When Mo2AsB in P-6m2 is calculated with r2SCAN meta-GGA (remark: without LO-TO splitting), the highest phonon wavenumber at q = 0 (without LO–TO splitting) is 596 1/cm.